formula; space group; case; method; cell volume per atom [Å3/atom]
In₅GaAs₆ (indium gallium arsenide); #115; -; r²SCAN; 27
Ta4NiAl11; C222; -2% biaxial strain in the (001) plane; LDA; 15